Calculated properties

HSE06 on r²SCAN+rVV10 geometries predicts that polar orthorhombic ZrO2 (space group 29) with a cation-site Ce fraction of 6.25% (-3% biaxially strained (111) film, disorder represented by a single Zr30Ce2O64 SQS, concerted polarization flip, polar and spacer layers exchanging roles) has a computed E_g (at the transition state) of 4.15 eV.